DFT results

indium gallium phosphide (In₂GaP₃) in No. 44, [100] axis strained uniaxially by +0.75%
functional: DFT (PBE)
computed band gap: 1.05 eV

CsRbGe₂I₆ in No. 6
functional: PBE0
computed band gap: 3.52 eV

TaWN2 in Pmm2, +3% biaxial strain in the (010) plane
functional: AM05
density of states within about 0.2 eV of the Fermi level: 0.441 states/eV per atom
mean Fermi velocity: 4.793 10⁵ m/s

barium selenide in No. 225, same cell size and shape as BaTe
functional: DFT (PBEsol)
shear modulus (Hill average): 14.97 GPa
Young's modulus (Hill average): 34.50 GPa
elastic constant C11: 33.71 GPa
elastic constant C12: 7.97 GPa
elastic constant C44: 16.55 GPa

K₂AgSbCl₆ in No. 225, 2 GPa
functional: DFT (PBEsol)
lattice constant a: 10.28 Å
density: 3.186 g/cm³
mean distance to the nearest neighbour: 2.772 Å
shortest distance from K to its first shell of neighbours: 3.633 Å
longest distance from K to its first shell of neighbours: 3.633 Å
change in volume: -5.294 %

TiF2Cl2 in Cmmm, -0.5% biaxial strain in the (010) plane
functional: DFT (r2SCAN)
remark: doubtful
hole mass (harmonic mean over directions): 1.501 m_e

GaVO4 in Cmmm, at 10 GPa
functional: DFT (PBEsol)
longest distance from O to its first shell of neighbours: 1.995 Å
change in volume: -4.421 %

Ru-Ni-Al compound RuNiAl₂ in No. 99
functional: DFT (PBE)
volume: 12.9 Å³ per atom